With TPSS, we obtain for AsPdY [F-43m] an enthalpy of formation of -1.1 eV/atom.
Calculations on B2Mo2V [P4/mbm] with r2SCAN yield an average volume per atom of 11 Å^3/atom.
Calculations on BaCa2O3 [Immm] with PBEsol yield a me* of 0.59 mₑ.
Calculations on Al2Be2NP5Si2 [P1] (uniaxial strain ε = -1.2% along [100]) with TM yield a computed Eg of 0.9 eV.
Calculations on B4Nb [P6_3/mmc] with PET-OMAD-S (machine-learned potential) yield a C44 of 122.9 GPa, a ν_VRH of 0.239, a polycrystalline longitudinal sound velocity of 9.004 km/s, a polycrystalline transverse sound velocity of 5.271 km/s and a θD from elastic constants of 848.6 K.
With optB86b-vdW, we obtain for IST (In3SbTe2) [P-3m1] an electronic DOS in a window of about ±0.2 eV centered on the Fermi energy of 0.316 states/eV per atom.
With PET-OMat-S (machine-learned potential), we obtain for TiV2Co6Sn3 [Immm] (at 16 GPa) a lowest optical-branch frequency at the BZ center (negative for an imaginary mode) of 95.26 cm-1.
With PET-OMat-S (machine-learned potential), we obtain for InHgBi2Sb2 [Pm] an incompressibility of 25 GPa.
With BEEF-vdW, we obtain for B19 PtTi ([100]–[010] shear strain: +1.12%) (remark: without LO-TO splitting) a top zone-centre optical mode of 242 cm-1.
Calculations on GaO3Si [P-31m] with PBEsol (remark: without LO-TO splitting) yield a top zone-centre optical mode of 797 cm-1.
Calculations on CrF3 [R-3c] with PBEsol yield an enthalpy of formation of -2.6 eV/atom. Experimentally, CrF3 (R-3c) has a formation enthalpy of -265.2 kcal/mol (298 K).
With HSE03, we obtain for Al2In6O [Fm-3m] an electronic DOS in a window of about ±0.2 eV centered on the Fermi energy of 0.409 states/eV per atom.
Calculations on Al7Ru [Pmmm] with PET-OMAD-S (machine-learned potential) yield an enthalpy of formation of -0.2 eV/atom.
With r2SCAN, we obtain for NiV4 [C2/m] (remark: without LO-TO splitting) a top zone-centre optical mode of 304 cm-1.
With PBEsol, we obtain for C2HfSi [Pmc2_1] (remark: without LO-TO splitting) a top zone-centre optical mode of 850 cm-1.
Calculations on AuNi2Sn2 [P3m1] with BLYP yield an electronic DOS in a window of about ±0.2 eV centered on the Fermi energy of 0.492 states/eV per atom.